Computed values

Calculations on the etch step (*Ge)2(*SiH)Ge• + CCl4(g) → (*Ge)2(*SiH)GeCl + CCl3(g) (the dangling bond taking Cl from CCl4) on Si0.5Ge0.5(100)-(2×1), with one H on each dimer atom (1.22 nm² cell) with r2SCAN+rVV10 (remark: one random arrangement of the alloy) yield a r(Ge–Cl) (newly formed bond, product) of 2.19 Å.